DFT results

## NbNiB₂ (space group Pnma)
r²SCAN results
square root of the Fermi-surface average of v_F²: 3.73 10⁵ m/s
plasma frequency for light polarized along a: 3.63 eV
unscreened plasma frequency along b: 2.95 eV
unscreened plasma frequency along c: 1.92 eV

## Sr₂Ti₂As₂OF₂ (space group I4/mmm)
r²SCAN results
incompressibility: 81 GPa

## Tl3TaO4 (space group Imm2)
r²SCAN results
remark: without LO-TO splitting
ω_max(Γ): 846 cm^-1

## Ga₂AlTe₃ (space group C2/m)
r²SCAN+D4 results
κ_lat along the highest-conductivity axis (T = 300 K, r2SCAN+rVV10): 11.4 W/mK

## Te₅O₄F₂₂ (space group I4₁/a)
r²SCAN results
theoretical density: 3.94 g/cm^3
energy above the lowest-energy combination of other phases: 1 meV/atom
E_coh: 3.33 eV atom⁻¹

## Na₃SbS₃ (space group P2₁3)
r²SCAN+rVV10 results
static dielectric constant: 11.0

## LiBiPd₂O₄ (space group P4/nmm)
HSE results
magnetic moment: 0.00 μB/atom

## In₂AlN₃ (space group Cmc2₁)
r²SCANh results
remark: without LO-TO splitting
ω_max(Γ): 706 cm^-1

## SrLaZnRuO₆ (space group Pc)
HSE06, on the structure from r²SCAN, of the electrons alone, at long wavelengths results
double refraction: 0.024
refractive index (RI): 2.305

## Ca₂RhAl₃ (space group P6₃/mmc)
anisotropic Eliashberg theory in r²SCAN results
superconducting transition temperature from anisotropic Eliashberg theory in r2SCAN, including any correction for spin-orbit coupling: 0.2 K

## Sc₃AgO (space group P4/mbm), spin-restricted
r²SCAN results
theoretical density: 5.09 g/cm^3
E_coh: 4.99 eV atom⁻¹
DOS at E_F: 0.658 per eV per atom

## SbTeS₃ (space group P2₁/m)
r²SCAN, intrinsic part, bands filled at 300 K results
σ_SH (r2SCAN, spin ∥ spin current): 145 ħ/e S/cm
intrinsic spin Hall conductivity calculated with r²SCAN: 2 ħ/e S/cm